First-principles data

In3Ga2As2Sb3 (Cm)
functional: DFT-HSE06
calculated Eg^dir: 0.181 eV

Pd-Au-Sn compound Pd9AuSn2 (No. 123)
functional: BLYP
calculated band gap Eg: 0.0 eV